{"formula": "Ca2Ga3Pt", "sg": "P63/mmc, #194", "xc": "r²SCAN", "width of the hyperbolic frequency range [eV]": 0.00, "mean ε2 over 800–2500 nm (interband only, no Drude term)": 27}
{"formula": "CaCu2", "sg": "C2/m, #12", "xc": "r²SCAN", "width of the hyperbolic frequency range [eV]": 0.00, "mean ε2 over 800–2500 nm (interband only, no Drude term)": 30}
{"formula": "CuIrMg", "sg": "Imma, #74", "xc": "r²SCAN", "width of the hyperbolic frequency range [eV]": 0.00, "mean ε2 over 800–2500 nm (interband only, no Drude term)": 35}
{"formula": "SrMg7Ag5", "sg": "Imm2", "xc": "r²SCAN", "width of the hyperbolic frequency range [eV]": 0.00, "mean ε2 over 800–2500 nm (interband only, no Drude term)": 43}
{"formula": "RhRuSi2Sr2", "sg": "P-4m2, #115", "xc": "r²SCAN", "width of the hyperbolic frequency range [eV]": 0.00, "mean ε2 over 800–2500 nm (interband only, no Drude term)": 18}
{"formula": "La2Pd3Si", "sg": "Fmmm, #69", "xc": "r²SCAN", "width of the hyperbolic frequency range [eV]": 0.00, "mean ε2 over 800–2500 nm (interband only, no Drude term)": 39}
{"formula": "La3Ni4Zn4", "sg": "Immm, #71", "xc": "r²SCAN", "width of the hyperbolic frequency range [eV]": 0.00, "mean ε2 over 800–2500 nm (interband only, no Drude term)": 48}
{"formula": "In2SnZn", "sg": "P4/mmm, #123", "xc": "r²SCAN", "width of the hyperbolic frequency range [eV]": 0.00, "mean ε2 over 800–2500 nm (interband only, no Drude term)": 60}
{"formula": "Au2Ge4Pd2Sr3", "sg": "Immm, #71", "xc": "r²SCAN", "width of the hyperbolic frequency range [eV]": 0.36, "mean ε2 over 800–2500 nm (interband only, no Drude term)": 29}
{"formula": "Ga3InMg3", "sg": "C2/m, #12", "xc": "r²SCAN", "width of the hyperbolic frequency range [eV]": 0.00, "mean ε2 over 800–2500 nm (interband only, no Drude term)": 53}
{"formula": "BiCa2Pd5", "sg": "I4mm, #107", "xc": "r²SCAN", "width of the hyperbolic frequency range [eV]": 0.00, "mean ε2 over 800–2500 nm (interband only, no Drude term)": 39}
{"formula": "Ca2CuAu7", "sg": "P-4m2", "xc": "r²SCAN", "width of the hyperbolic frequency range [eV]": 0.00, "mean ε2 over 800–2500 nm (interband only, no Drude term)": 28}
{"formula": "Ag3Ga4Zn2", "sg": "P3m1, #156", "xc": "r²SCAN", "width of the hyperbolic frequency range [eV]": 0.00, "mean ε2 over 800–2500 nm (interband only, no Drude term)": 72}
{"formula": "GaLa2Zn", "sg": "P4/mmm, #123", "xc": "r²SCAN", "width of the hyperbolic frequency range [eV]": 0.00, "mean ε2 over 800–2500 nm (interband only, no Drude term)": 38}
{"formula": "Mo4V3", "sg": "R-3, #148", "xc": "r²SCAN", "width of the hyperbolic frequency range [eV]": 0.00, "mean ε2 over 800–2500 nm (interband only, no Drude term)": 36}
{"formula": "RhPt2Ge3", "sg": "R-3c", "xc": "r²SCAN", "width of the hyperbolic frequency range [eV]": 0.00, "mean ε2 over 800–2500 nm (interband only, no Drude term)": 17}